DD-PBE0 on HSE06 geometries run on m-hafnium dioxide, F_i-N_O pair, charge -1, spin 1/2, on the O site with 3 Hf at a mean 2.08 Å, about C1 symmetry, nucleus: Hf with 6 O at 2.04 to 2.27 Å and 1 N at 2.15 Å, 2.15 Å from the atom with the most spin (remark: this charge is never the stable one; the isotropic part lacks core polarization) finished: isotropic ¹⁷⁷Hf hyperfine coupling a = -18.0 MHz, axial ¹⁷⁷Hf hyperfine coupling b (A∥ = a + 2b) = -0.60 MHz
RPBE run on Σ = 13 (510)[001] symmetrical tilt boundary in CsCl-type NiAl (remark: not checked against measurements) finished: work of separation = 3.01 J/m²
RPBE + harmonic transition-state theory on rescaled r2SCAN geometries and vibrations run on tetragonal TiAl (titanium monoaluminide) (#123), F_i diffusion, in the direction of most rapid transport, [001] (remark: not checked against measurements; run without spin, though r2SCAN would give the crystal moments) finished: log10 of the diffusivity in m²/s (100 °C) = -13.2, log10 of the diffusivity in m²/s (400 °C) = -10.0, log10 of the diffusivity in m²/s (800 °C) = -8.5, activation energy of diffusion (Arrhenius slope at 400 °C) = 0.53 eV, log10 of the diffusion prefactor D0 in m²/s (400 °C) = -6.0
optB88-vdW//r2SCAN+rVV10 run on methylated amorphous SiO2 (a model of SiOCH), with 2.8 Si-CH3 and 1.4 OH per nm², reaction Ru(tmm)(CO)3 → Ru(tmm)(CO)2* + CO (Ru(tmm)(CO)3 = tricarbonyl(trimethylenemethane)ruthenium) at a full inhibitor layer of tris(dimethylamino)(methyl)silane (bound by SiMe(NMe2)3 + H* → SiC5H15N2* + C2H7N; 0.7 per nm²), 1.45 nm² cell (remark: not checked against measurements; one patch of a glass that a learned potential made; the slab may have a lower form) finished: transition-state energy (relative to the separated reactants) = 1.12 eV, activation barrier (from the adsorbed state) = 1.89 eV, shift of the transition-state energy by the inhibitor (inhibited less uninhibited surface, each at its best site) = 0.17 eV, reaction energy (from the separated reactants to the adsorbed products) = 0.87 eV, reaction energy (from the separated reactants to the separated products) = 1.21 eV
DFT (r2SCAN) run on AlN (P63mc), wurtzite structure, in shear on (11-20) along [0001], other stresses relaxed finished: strain normal to the plane (at 1.4% shear strain) = 0.0 %, strain normal to the plane (at 3.5% shear strain) = -0.1 %, strain normal to the plane (at 7% shear strain) = -0.3 %, strain normal to the plane (at 10.5% shear strain) = -0.6 %, strain normal to the plane (at 14% shear strain) = -1.1 %, strain normal to the plane (at 17.5% shear strain) = -1.8 %
r2SCAN-D4/SMD//B3LYP-D4 run on the aqueous cleavage of the Si-Br bond of SiH3-Br by F⁻, 3 further explicit waters, etchant at 1 mol/L, associative path (remark: this method missed its lab check; the change with temperature is unreliable; rough, as its top isn't a saddle) finished: log10 of the Eyring rate per bond in s⁻¹ (80 °C, 1 mol/L of etchant) = 7.4
LAK on r2SCAN geometries run on a-In–Ga–Zn–O with cation ratio In:Ga:Zn = 1:1:2, In atom (bonded to 5 O; 3.24 Å from the defect) at interstitial H (charge -1; as H on metal; nearest metals Ga at 1.6 Å, Zn at 2.1 Å, Zn at 3.0 Å, In at 3.2 Å and Zn at 3.3 Å) (remark: such values missed their lab check, which had only other elements; a learned potential made the glass; usually not the lowest form at this charge; includes a lasting rearrangement of the glass) finished: quadrupole coupling C_Q of ¹¹⁵In = -210 MHz
rev-vdW-DF2 run on Ru(chd) adsorbed on Ru(0001) precovered with 7.5 CO per nm², 1.59 nm² cell, chd: 1,3-cyclohexadiene finished: shortest bond from adsorbate Ru to surface Ru = 2.33 Å, longest Ru-C bond length within the adsorbate = 2.25 Å, longest C-C bond length within the adsorbate = 1.55 Å
DFT (r2SCAN) run on oxygen vacancy with 2 incorporated hydrogen atoms near the interface of amorphous HfO2 on amorphous In3GaZn2O8, z = 0.5 Å into amorphous In3GaZn2O8, with z = 0 at interface 2 (remark: one site in one model; the defect moves or rebonds away from this site; a lower structure may be missing; not checked against measurements) finished: binding energy (positive if bound) relative to 2 free H atoms (charge +2 before and after) = 4.56 eV
ωB97M-V/C-PCM//B3LYP-D4 with no outer waters run on reaction of [Ni(H2O)6]²⁺ with NCS⁻ in water to give [Ni(NCS)(H2O)5]⁺ and H2O, ligand, in any protonation state: thiocyanate (remark: the same calculation in ωB97M-V/SMD missed its lab check) finished: log10 of the binding constant at 25 °C = 7.8
PBEsol on HSE06 geometries run on bixbyite indium sesquioxide, F_i-Ge_In pair, charge +1, spin 1/2, on the In site with 6 O at a mean 2.18 Å, about C1 symmetry, nucleus: O with 1 Ge at 1.89 Å and 2 In at 2.29 to 2.37 Å, with the most spin (remark: a lower, rearranged state exists) finished: isotropic ¹⁷O hyperfine coupling a = -28.0 MHz, axial ¹⁷O hyperfine coupling b (A∥ = a + 2b) = -95.3 MHz, quadrupole coupling eQVzz/h of ¹⁷O = -7.58 MHz, net spin on the atom (in its Voronoi cell) = 0.626 electrons
RPBE//r2SCAN+rVV10 run on bare Co(0001) facet, reaction H2 → H* + H* (dissociative adsorption), periodic surface cell, 0.84 nm² (remark: r2SCAN+rVV10 missed its lab check on barriers) finished: activation barrier (from the adsorbed state) = 0.08 eV, transition-state energy (relative to the separated reactants) = 0.06 eV, reverse barrier = 0.77 eV
HISS run on interstitial O in amorphous In-Zn-O with an In/Zn atomic ratio of 1/3, at a site where it rests at charge 0 as a peroxide ion, with O bonded to Zn at 1.94 Å, In at 2.17 Å, and O bonded to Zn at 1.98 Å, In at 2.24 Å, In at 2.63 Å, Fermi level at the conduction band minimum, against ½O2 (remark: a learned potential made the glass; not checked against measurements, and a related check on crystals missed; one site in one model) finished: formation energy (charge 0) = 0.80 eV
DFT (r2SCAN) run on cubic Rh (metallic rhodium) (#225), lithium diffusion via vacancies, replacing rhodium, with a rhodium-site vacancy as its partner (remark: this method missed its lab check on differences between solutes) finished: activation energy of diffusion with equilibrium vacancies = 3.48 eV, activation energy of diffusion at a fixed vacancy concentration = 1.63 eV
ωB97X-D3(BJ) run on gaseous HfH(NMe2)3⁻, doublet, anion of: tris(dimethylamido)hydridohafnium (remark: more diffuse functions might bind the anion more; the ion is at best metastable) finished: Hf-H distance (center to ligand) = 1.943 Å, shortest Hf-N distance (center to ligand) = 2.096 Å, longest Hf-N distance (center to ligand) = 2.101 Å, smallest H-Hf-N angle = 98 degrees, largest H-Hf-N angle = 148 degrees, smallest N-Hf-N angle = 98 degrees
optB88-vdW//r2SCAN+rVV10 run on amorphous Si3N4 with 4.3 NH2 and 4.3 NH per nm², reaction RuO4 → RuO4* (in which the surface's Si-N bond parts) at a full inhibitor layer of acetic acid (bound by AcOH + NH2* → C2H3O2* + NH3; 4.3 per nm²), 1.16 nm² cell (remark: not checked against measurements; from a constrained structure, not a true saddle; its edge-sharing tetrahedra may be unusually reactive; its electronic state is in doubt; one patch of a glass that a learned potential made; the slab has a lower form) finished: transition-state energy (relative to the separated reactants) = 3.56 eV, activation barrier (from the adsorbed state) = 4.28 eV, shift of the transition-state energy by the inhibitor (inhibited less uninhibited surface, each at its best site) = 3.37 eV
r2SCAN+rVV10 on r2SCAN geometries run on H-passivated Si(111) (one H per top-layer Si) after substitution of F for H at 0.9 nm⁻², recoil ejection of SiF from the surface, SiF recoiling as a unit along the outward normal, bound to the surface by 3 Si–Si bonds, its Si initially 1.63 Å below the uppermost atom, 1.15 nm² supercell at 0 K (remark: the same calculation in r2SCAN missed its lab check on differences between elements' cohesive energies) finished: frozen-atom removal energy (to take neutral SiF far away with every atom frozen) = 6.46 eV
r2SCAN-D4//ωB97X-D3(BJ) run on gas-phase dissociative ionization e⁻ + TaEtCl3 → TaEtCl2⁺ (rearranged) + Cl + 2 e⁻ (remark: not checked against measurements) finished: thermochemical threshold energy at 0 K = 11.28 eV
DD-RSH-CAM run on zinc-blende InP (F-43m), Sr on In's site (remark: this method missed its lab check) finished: highest stable charge = 1 e, lowest stable charge = -1 e
scalar-relativistic r2SCAN run on neutral F atom interacting with a neutral Ni atom in vacuum, stationary Ni atom bombarded by F at the stated lab energy, classical treatment, repulsive wall only, lowest state found (remark: not checked against measurements) finished: nuclear stopping cross section (at 132 eV) = 110 eV Å², nuclear stopping cross section (at 397 eV) = 189 eV Å², nuclear stopping cross section (at 1324 eV) = 309 eV Å², nuclear stopping cross section (at 3971 eV) = 426 eV Å²
ωB97M(2)//PBE0-D3(BJ) run on gas-phase reaction P(NiPr2)3 → PH(NiPr2)2 + iPrN=CMe2 (remark: not checked against measurements) finished: reaction enthalpy at 298 K = 58.9 kJ/mol
r2SCAN-D4//ωB97X-D3(BJ) run on exchange reaction Ni(CH2CHCH2)2(g) + BH3(g) → NiH(CH2CHCH2)(g) + BH2CH2CHCH2(g) (remark: not checked against measurements) finished: reaction enthalpy at 298 K = 134.1 kJ/mol
DFT (r2SCAN) run on 3C-SiC (F-43m), Fe on C's site, charge +1, 1 unpaired electron, Fe relaxed off the site, like an interstitial beside a vacancy finished: displacement of Fe from the lattice site = 1.15 Å
hybrid DFT (HSE06) run on m-phase Hf0.5Zr0.5O2 (P21/c) with a titanium content of 9.38% of all cations, stress-free, Zr15Hf14Ti3O64 SQS supercell, one configuration (remark: not checked against measurements) finished: calculated band gap (counting any defect levels) = 4.7 eV